DFT results

amorphous InGaZnO4 (cooled at 3 K/ps), In atom (neighbours O at 2.08, 2.15, 2.19, 2.24 and 2.30 Å; nearest metal Zn at 3.08 Å; 2.65 Å from the defect) at interstitial H (charge +1; as a hydroxyl; nearest metals Zn at 2.4 Å, In at 2.6 Å, In at 2.7 Å, Zn at 2.9 Å and Zn at 3.0 Å) by r²SCAN (remark: not checked against measurements; a learned potential made the glass; without the cell's charged background, about 0.2 eV higher per unit of positive charge; with the core hole its sign may differ) => ΔE$_{B}$(In 1s, initial state) with respect to the pristine-film In average 0.60 eV, In 1s BE shift (initial state only, same atom, defective minus pristine) 0.44 eV